Crystal, Case, Method, Remark, IR intensity per cell with the field normal to the surface [km/mol]
clean Si(001)-(2×1) surface, "band of the As-H stretch of AsH2 bonded to Ge (the lower in wavenumber of 2 such; one mode per cell) at the reacting site after the step AsH3(g) → AsH2* + H* (at neighbouring atoms of two dimers in one row (bare Ge and bare Ge)), simulation cell of 2.4 nm²", rev-vdW-DF2, not checked against measurements; the product may have lower forms, 1.8
amorphous SiO2 with 2.1 OSiMe3 and 2.1 OH per nm², "band of the antisymmetric Si-O stretch of OH bonded to Si (mixed with the motion of the slab's own bonds; one mode per cell), 1.5 nm² cell", r2SCAN+rVV10, "not checked against measurements; one small patch, and a learned potential made the glass", 4.8